rev-vdW-DF2 predicts that the (110) surface of Ti2PdZn (P4/mmm) (4.5 Å film) has an electronic density of states near the Fermi level (within about 0.2 eV) of 1.666 states/eV per atom.
PBE predicts that a neutral Co monovacancy (next to 6 Co, 4 Mn and 2 Ni) in MnCo2Ni (Pmm2, no. 25) (32-atom simulation cell) has an electronic density of states near the Fermi level (within about 0.4 eV) of 1.426 states/eV per atom, a spin polarisation of the electronic states near the Fermi level of -4.89 %, a net magnetic moment of the simulation cell (spin only) of 46.33 μ_B and a largest on-site spin moment of 2.513 μ_B.
LDA gives a sheet of HfSeTe (P3m1) (1 layer) a workfunction of 4.99 eV.
LDA predicts that ordered Ge0.75Si0.25 (C2/m, no. 12) has a calculated lowest direct band-gap energy E_dir of 0.421 eV.